Computed values

DFT-PBE predicts that RuAl (P213, cubic) (keeping the RuSi lattice) has a D(E) averaged from about 0.2 eV below to about 0.2 eV above E_F of 0.679 states/eV per atom.